Formula, Space group, Method, Result
K2CaSi2O5(CO3), P6_322, HSE06, calculated lowest direct bandgap 5.75 eV; calculated band gap with SOC 5.75 eV
BaSrMgAs2, Cmc2_1, r2SCAN+rVV10 shifted to the HSE06 gap, long-wavelength refractive index 2.83; ion-clamped dielectric constant 8.02; index of refraction at 589 nm 3.50; Δn (long-wavelength limit) 0.056; refractive-index anisotropy at 589 nm 0.252; photon energy at which the direct absorption coefficient reaches 1 μm⁻¹ 1.81 eV